First-principles data

amorphous HfO2 with 6.7 OH per nm², surface Hf atom (bonded to 6 O, and to F of the adsorbate; 3.3 Å below the adsorbate-free surface's top heavy atom) beside intact adsorbed SiMe3F, coverage 0.84 per nm² by r2SCAN+rVV10 (remark: one small patch, and a learned potential made the glass) -> shortest Hf-O bond distance 1.98 Å, maximum bond distance r_max(Hf–O) 2.25 Å, surface–adsorbate Hf–F bond length 2.36 Å